Calculated properties

Compound; Symmetry; experimental value; Method; Rigidity modulus [GPa]; Tensile modulus [GPa]
SnFeMn2Ti2; P-3m1; -; r²SCAN; 56; 139
Cr3Y2Ge; C2; -; r²SCAN; 42; 106
ThC; P63/mmc; -; r²SCAN; 45; 121
Fe3O4; I41/amd; "Fe3O4 (magnetite, Fd-3m): Young's modulus = 230.8 GPa (isotropic mean value for mineral); Fe3O4 (magnetite, inverse spinel, Fd-3m): shear modulus = 60.3 GPa (single crystal, VRH average from single-crystal constants, GHz ultrasonic interferometry)"; r2SCAN+U; 61; 165
WMn2CuN4; I-4; -; r²SCAN; 46; 126
CoSrF6; R-3; -; r²SCAN; 32; 79
NbFeO4; C2/m; -; r²SCAN; 61; 163
Ag4CdFe2SnO8; C2/m; -; r²SCAN; 31; 86
NiRbO2; I-42d; -; r²SCAN; 26; 68
YKSe2; R-3m; -; r2SCAN+rVV10; 27; 68
VCrC; P4/nmm; -; r²SCAN; 151; 360
VOF; P2/m; -; r2SCAN+U; 72; 189
CuNb3; Pm-3n; -; r²SCAN; 71; 188
Mn2Zn4Sr2As2Te5; I-4m2; -; r2SCAN+rVV10; 15; 41
Zn3Pt3Rh2; Pmmm; -; r²SCAN; 63; 172
BiGaO3; P63/mmc; -; r²SCAN; 50; 135
Co4Zr12C11N; Pmmm; -; GGA-PBEsol; 137; 340
Li2B3O4N; Cmc21; -; r²SCAN; 72; 192
Hf8CoPd9Sn8; F-43m; -; r²SCAN; 54; 144
SnFeNiCuO5; Pmn21; -; r2SCAN+U; 52; 141
In6NiCo3; Cm; -; r²SCAN; 48; 122
FeO; P42/mmc; FeO (cubic, Fm-3m): shear modulus = 46.8 GPa (single crystal, isotropic average from single-crystal constants, nonstoichiometric wüstite, zero-pressure value of linear fit, GHz ultrasonic interferometry); r2SCAN+U; 26; 72
Al2VO4; Cmcm; -; r2SCAN+U; 105; 271
CsCl-type NiTi; -; "Young's modulus = 83 GPa (austenite, approximate); NiTi (phase not stated): shear modulus = 27 GPa (parent (austenite) phase)"; r²SCAN; 34.5; 97